Simulation summary

According to HSE06 ΔSCF on r²SCAN geometries, a Ga atom (neighbours O at 1.82, 1.83 and 1.87 Å; H at 1.62 Å; nearest metal Ga at 3.05 Å; 1.62 Å from the defect) at an O vacancy holding one H (charge -1; as H on metal; the missing O was bonded to 1 In, 1 Ga and 1 Zn; nearest metals Ga at 1.8 Å, Zn at 1.9 Å, In at 2.6 Å, Ga at 2.8 Å and Ga at 3.4 Å) in a-InGaZnO4 at a low density of 5.53 g/cm³ (remark: not checked against measurements; a learned potential made the glass; metals trap two of the electrons, and in HSE06 such forms are almost never as stable as charge +1; without the cell's charged background, about 0.2 eV higher per unit of positive charge) has a core-level Ga 2p binding-energy shift (relative to its element's mean in the defect-free film) of 0.89 eV.